Computed values

Calculations on C2H6Hg in #14 with r²SCAN+D3(BJ) (remark: doubtful) yield a conduction-band effective mass of 1.19 mₑ.

Calculations on Ga3NbTi4 in #139 with MACE-MPA-0 (machine-learned potential) yield a shear modulus (VRH average) of 38.79 GPa, a Young's modulus (Voigt–Reuss–Hill average) of 105.8 GPa, a C11 of 190.7 GPa, a C12 of 66.47 GPa, a C13 of 126.5 GPa and a C33 of 147.0 GPa.

Calculations on PdBaSe3 in #194 with PBEsol+DMFT yield a long-time d-shell moment in the paramagnet (maximum over sites) of 0.000 μ_B, an instantaneous d-shell moment (maximum over sites) of 0.881 μ_B and a quasiparticle mass enhancement factor m*/m_b of 1.011.

Calculations on hexagonal tantalum diboride (+1.5% (10-10) biaxial strain) with PBEsol+SOC yield a D(E) averaged from about 0.2 eV below to about 0.2 eV above E_F of 0.350 states/eV per atom and a mean Fermi speed of 8.234 10⁵ m/s.

With HSE, we obtain for Mn3Ge in #223 (lattice parameters set to Mo3Ge values) a D(E) averaged from about 0.2 eV below to about 0.2 eV above E_F of 0.405 states/eV per atom, a spin polarisation of the electronic states near the Fermi level of -51.45 %, a shear modulus (VRH average) of 63.62 GPa, a Young's modulus (Voigt–Reuss–Hill average) of 159.1 GPa, a C11 of 238.9 GPa and a C12 of 39.66 GPa.

Calculations on ScPTe in #129 with LDA yield a formation energy per atom of -1.06 eV/atom.

Calculations on RuO4 in C2/c with HSE06+D3(BJ) yield a calculated bandgap energy of 3.50 eV.

Calculations on HfLi2Ba2S5 in #12 with PET-MAD-S 1.6 (machine-learned potential) (remark: without LO-TO splitting) yield a highest Γ-point phonon frequency of 462 cm^-1.